Mg3Al4Rh(HPO4)4(PO4)4·8H2O (P1)
functional: r2SCAN
density: 2.61 g/cm³
energy above competing phases: 26 meV/atom
cohesive energy: 4.83 eV/atom

Ga8Au3Tb3 (Immm)
functional: r2SCAN
density: 10.31 g/cm³
energy above competing phases: 39 meV/atom
states at Fermi level: 0.23 per eV per atom

NiBi16Y15O48 (P1)
functional: r2SCAN
density: 7.30 g/cm³
cohesive energy: 5.42 eV/atom

Mo6Fe6LaSr11O36 (P1)
functional: r²SCAN+U
density: 5.78 g/cm³
energy above competing phases: 5 meV/atom